DFT results

Q: What does r2SCAN give for LaGaO<sub>3</sub> (Imma)?
A: The magnetic moment is 0.00 μB per atom.

Q: What does HSE06 give for ZnBeTe<sub>2</sub> (Pmn2<sub>1</sub>)?
A: The theoretical band gap is 2.63 eV.

Q: What does HSE06 give for Rb<sub>3</sub>BS<sub>3</sub> (P2<sub>1</sub>/c)?
A: The theoretical band gap is 3.70 eV.

Q: What does r2SCAN give for ErFe₄Ge₂ (Pnnm, No. 58) (remark: 4f moments left out)?
A: The largest atomic moment is 2.68 μB, the magnetisation is 1.09 T, the size of the spin polarisation at Fermi level is 14 % and the lead of parallel spins over the best other order is 20 meV per magnetic atom.

Task: estimate the VASP (PBEsol with hybrid band edges) result for diamond (C), doped with 10^19 cm⁻³ B and 10^18.5 cm⁻³ N, grown at 1300 °C with 10^0 bar of hydrogen (remark: hydrogen from H2 or its compound with the anion, whichever gives it the lower chemical potential).
Answer: log10 of the holes per cm³ 16.43, log10 of the compensating charge per cm³ 15.49, log10 of the solubility per cm³ 14.80 and supersaturation 0.578 eV

Task: estimate the r2SCAN result for Na2HfF6 (C2/c).
Answer: formation energy -3.63 eV per atom

Q: What does HSE06 give for Sr<sub>2</sub>SF<sub>2</sub> (P-3m1)?
A: The theoretical least direct gap is 4.64 eV.

Task: estimate the r²SCAN+rVV10 result for TaReO<sub>6</sub> (Cm).
Answer: density 7.09 g/cm³, energy above competing phases 26 meV/atom and cohesive energy 6.45 eV/atom